Calculated properties

At the r2SCAN meta-GGA level, tetragonal BaMgAl$_3$ (I$\bar{4}$m2) shows a unit-cell edge length a of 4.626 Å, a lattice constant c of 11.78 Å, a ρ of 3.195 g/cm3, a mean nearest-neighbour (NN) spacing of 2.910 Å, a shortest Ba–neighbor distance in the first coordination shell of 3.537 Å and a d$_{max}$ from Ba to its first coordination shell of 3.745 Å. At the DFT (PBEsol) level, the rubidium lithium copper selenide RbLi2CuSe2 (#107) shows a unit-cell edge length a of 4.625 Å, a lattice constant c of 13.58 Å, a ρ of 3.668 g/cm3 and a mean nearest-neighbour (NN) spacing of 2.516 Å. At the r²SCAN+rVV10 level, monoclinic SnGe$_3$S$_4$ (Pm) ((001) in-plane biaxial strain of +2.4%) shows a unit-cell edge length a of 4.538 Å, a cell length b of 3.783 Å, a lattice constant c of 10.55 Å, a ρ of 4.263 g/cm3, a mean nearest-neighbour (NN) spacing of 2.457 Å and a shortest Sn–neighbor distance in the first coordination shell of 2.619 Å. According to r2SCAN meta-GGA, monoclinic MnCoNi$_{10}$ (C2/m) has a unit-cell edge length a of 7.018 Å, a cell length b of 7.020 Å, a lattice constant c of 5.526 Å, a ρ of 9.017 g/cm3, a mean nearest-neighbour (NN) spacing of 2.453 Å and a β (conventional cell) of 108.5 degrees. At the r2SCAN meta-GGA level, tetragonal MgZnS$_2$ (I$\bar{4}$2d) (external pressure of 3 GPa) shows a unit-cell edge length a of 5.466 Å, a lattice constant c of 10.85 Å, a ρ of 3.151 g/cm3, a mean nearest-neighbour (NN) spacing of 2.338 Å, a shortest Zn–neighbor distance in the first coordination shell of 2.315 Å and a d$_{max}$ from Zn to its first coordination shell of 2.315 Å. According to r2SCAN meta-GGA, Ba2Au4ZnGaIn2 (C222) (+2% biaxial strain in the (001) plane) has a unit-cell edge length a of 6.560 Å, a cell length b of 12.06 Å, a lattice constant c of 6.300 Å, a ρ of 9.512 g/cm3, a mean nearest-neighbour (NN) spacing of 2.895 Å and a shortest Ga–neighbor distance in the first coordination shell of 2.743 Å. According to r2SCAN meta-GGA, tetragonal Sc$_3$InN$_4$ (I4/mmm) (external pressure of 3 GPa) has a unit-cell edge length a of 4.526 Å, a lattice constant c of 9.079 Å, a ρ of 5.460 g/cm3, a mean nearest-neighbour (NN) spacing of 2.237 Å, a shortest Sc–neighbor distance in the first coordination shell of 2.193 Å and a d$_{max}$ from Sc to its first coordination shell of 2.270 Å. At the r2SCAN meta-GGA level, tetragonal Mg$_3$TiRh$_4$ (P4/mmm) shows a unit-cell edge length a of 4.339 Å, a lattice constant c of 6.201 Å, a ρ of 7.573 g/cm3 and a mean nearest-neighbour (NN) spacing of 2.653 Å.